Computed values

Task: estimate the PBEsol result for tetragonal Ca-Sc-Ga compound CaScGa (P4/nmm).
Answer: lowest optical phonon at the zone centre (negative if imaginary) 105.1 cm⁻¹

Task: estimate the r²SCAN+SOC result for rhombohedral ZnNaSeH (R$\bar{3}$m) (ε$_{biax}$ = +1.5% in the (11$\bar{2}$0) plane, all other strains zero).
Answer: energy relative to the unstrained cell 2.032 meV/atom and mean in-plane stress, positive in tension 1.152 GPa

Q: What does r²SCAN+D3(BJ) give for Hf2SnS4Se2 (Cm)?
A: The mean distance from Sn to its 6 nearest neighbours is 2.597 Å and the mean distance from Hf to its 6 nearest neighbours is 2.599 Å.

Q: What does r2SCAN give for KTaO3 (Pm-3m) (-1% uniaxial strain along [111])?
A: The energy relative to the unstrained cell is 1.104 meV/atom and the uniaxial stress, positive in tension is -2.781 GPa.